When intermetallic Zr3Rh3Zn2 in P63/mcm is calculated with r2SCAN meta-GGA, the ⟨V_Bader⟩(Zr) is 15.5 Å3, the ⟨V_Bader⟩(Rh) is 21.5 Å3 and the ⟨V_Bader⟩(Zn) is 13.0 Å3.